Simulation summary

| crystal | space group | case | functional | result |
|---|---|---|---|---|
| RbLiCd2Cl6 | P4/mmm | at 3 GPa | HSE | theoretical band gap 3.33 eV |
| Mn3Ir | No. 194 | [1-100] axis strained uniaxially by -1.5% | PET-OMAD-S (machine-learned potential) | volume 11.2 Å^3/atom |